Simulation summary

| formula | space group | case | method | remark | result | expt. |
|---|---|---|---|---|---|---|
| SiBr2Cl2 | C2/c | - | the study of doping limits (r2SCAN+rVV10, against HSE06's band edges) | - | CBM energy minus n-type Fermi-level pinning energy 0.30 eV; lowest Fermi level attainable by p-type doping, referenced to the VBM -0.29 eV | - |
| zinc blende InAs | F-43m | - | evGW0 from r2SCAN | - | minimum vertical QP gap in eigenvalue-only self-consistent GW with fixed W (evGW0) 0.38 eV | band gap 0.35 eV (298 K) |
| MgIn7Si4F24 | P-43m | - | PBE0 | - | density ρ 3.68 g/cm^3; E_hull (compound itself excluded from the hull) 142 meV/atom | - |
| Ru3Ge7 | Im-3m | (211) surface | r²SCAN | - | electron work function 4.57 eV | - |
| Y3Au7Si4 | C2/m | - | r²SCAN | - | cell volume per atom 18.6 Å³ per atom | - |
| Nb3SnC | Cmcm | - | r²SCAN | - | formation enthalpy -0.42 eV/atom | - |
| antiperovskite Sc3AlC | Pm-3m | - | GGA-PBEsol | - | shear modulus G 88 GPa; Young's modulus of elasticity 207 GPa | - |
| V6O11 | P-1 | - | r2SCAN+U | - | bulk elastic modulus 198 GPa | - |
| In16Nb15WO48 | P1 | - | r2SCAN+rVV10 | the magnetic order is undecided | maximum local moment m_max 0.23 μ_B; μ_0M_s 0.01 T | - |
| V4GaC2 | P6_3/mmc | - | r²SCAN | - | net spin moment 0.00 Bohr magnetons per atom | - |
| Hg2CdO2(SO4) | P-1 | - | r2SCAN+rVV10 | - | bulk elastic modulus 70 GPa | - |
| ζ-Mn2N | Pbcn | dilute Ge impurity | r²SCAN | - | ΔH_sol(Ge on N site) 1.99 eV; enthalpy of solution of Ge substituting for N at the solubility limit 2.51 eV; ΔV per Ge-for-N substitution 18.3 Å³ | - |
| Ba2InBi3 | Pnma | (101) face | r²SCAN | - | specific surface energy 0.30 J/m² | - |
| Th3Sn2N2 | C2/m | neutral N vacancy, N-rich | r2SCAN+rVV10 | - | defect formation energy 4.19 eV | - |
| ZrTi2N4 | Pnma | - | r²SCAN | - | formation enthalpy -1.69 eV/atom | - |
| BaBiO(BO3) | Pnma | - | r2SCAN+rVV10 | - | formation enthalpy -2.45 eV/atom | - |
| Cu2SnTe2Se | Imm2 | - | RPBE | relaxed again to a volume 9% larger than its try's | RPBE adsorption energy difference ΔE_H − ΔE_OOH -3.68 eV | - |
| MgCrO4 | I4_1/a | (103) face, nonmagnetic calculation | r²SCAN | perhaps lowered by a distortion | specific surface energy 0.28 J/m² | - |
| Zr2CuSi2 | C2/m | - | r²SCAN | - | density ρ 6.14 g/cm^3; E_hull (compound itself excluded from the hull) 7 meV/atom; cohesive energy (E_coh) 5.73 eV/atom; density of states at the Fermi energy 0.42 per eV per atom | - |
| Pd2Pt3 | I4/mmm | (105) face | the study of adsorption in HSE06 (starting from r2SCAN's structures) | - | HSE06 adsorption energy of H -0.60 eV; energy of adsorption of CO from the Heyd–Scuseria–Ernzerhof (HSE06) functional -1.849 eV; HSE06-calculated ΔE_H* − ΔE_CO* 1.25 eV | - |
| Ru2B3 | P6_3/mmc | - | r²SCAN | - | density ρ 8.32 g/cm^3; E_hull (compound itself excluded from the hull) -28 meV/atom; cohesive energy (E_coh) 6.57 eV/atom; density of states at the Fermi energy 0.19 per eV per atom | density 8.32 g/cm³ (hexagonal, theoretical density from lattice) |
| NaPd3Si2 | Imm2 | - | r²SCAN | - | cell volume per atom 16.3 Å³ per atom | - |
| LaOF | F-43m | - | HSE | - | computed band gap 6.74 eV | - |
| B20 RuGe | P213 | - | the study of doping limits (r2SCAN, against HSE06's band edges) | - | CBM energy minus n-type Fermi-level pinning energy 0.01 eV; lowest Fermi level attainable by p-type doping, referenced to the VBM -1.24 eV; lesser of the p-type doping limit above E_V and the n-type doping limit below E_C -1.24 eV | - |
| Sr3GaAlP4 | C2 | - | r2SCAN+rVV10 | - | computed band gap 1.55 eV | - |
| TiNbSbO6 | P-1 | - | HSE | - | net spin moment 0.00 Bohr magnetons per atom | - |
| LiRhAl2 | Fm-3m | (111) face | r²SCAN | - | specific surface energy 1.37 J/m² | - |
| C6O2F4 | P2_1/c | (001) face | r2SCAN+rVV10 | - | specific surface energy 0.15 J/m² | - |
| TmP5 | P2_1/m | - | r2SCAN+rVV10 | 4f moments left out | net spin moment 0.00 Bohr magnetons per atom | - |
| C15 Laves phase CeIr2 | - | (211) face | r²SCAN | - | specific surface energy 1.90 J/m² | - |
| Fe5Pd7 | P4/mmm | (001) face | r²SCAN | - | specific surface energy 1.72 J/m² | - |
| 2H-WSe2 | - | Mo interstitial | the study of a defect in HSE06 (with r2SCAN+rVV10's lattice and size correction) | - | donor level below the CBM (HSE06) 0.17 eV; defect acceptor ionization energy E_A − E_V calculated with HSE06 1.35 eV; HSE06 depth of the defect's deepest level from the nearer band edge 0.62 eV | - |